At the PBEsol level, Bi_Se (next to 1 Sn and 2 Ti) in a sheet of TiSnSe4 (6.25% Bi) (remark: doubtful) shows a workfunction of 5.21 eV.
According to PBEsol, a (110)-oriented chalcopyrite cadmium tin arsenide surface (4.3 Å film) has a theoretical energy gap of 1.06 eV. In the lab, bulk CdSnAs2 (chalcopyrite, I-42d) shows a band gap of 0.26 eV.
According to PBE, a (110)-oriented Fe2CoNi surface [No. 123] (4.1 Å film) has a net magnetization of 2.07 μ_B/atom.
At the PBE+D3(BJ) level, ZrSnS4 [No. 10] shows a wavenumber of the lowest-lying optical phonon at the Brillouin zone centre (negative if imaginary) of 39.80 1/cm.
At the PBEsol level, a (100)-oriented La3Pb7 surface [No. 65] (4.8 Å film) shows a surface energy of 0.82 J/m².
According to WC, TaV2Co6Ni3 [No. 166] has a net magnetization of 0.16 μ_B/atom.
At the PET-OMat-S (machine-learned potential) level, neutral V_Ge (site 1 of 5) in ordered Ge0.8Si0.2 [No. 119] (50-atom cell, Si-rich) shows a formation energy of 3.36 eV.
At the HSE06@PBE level, a (110)-oriented LaSO surface [No. 64] (8.0 Å film) shows a theoretical smallest valence-to-conduction band gap at the same k-point of 3.074 eV.